Calculated properties

Formula & Space group & Case & Method & Result \\
\hline
cubic InTi3N & No. 221 & +4.5% [001] uniaxial strain & SG4 & softest optical mode frequency at q = 0 (negative if unstable) 165.7 cm^-1 \\
tetragonal TaLaO4 & No. 88 & +3.6% isotropic strain within the (001) plane & r2SCANh+SOC & computed minimum direct band gap 6.135 eV; strain energy Es 26.77 meV atom⁻¹; mean in-plane normal stress in the tension-positive convention 7.819 GPa \\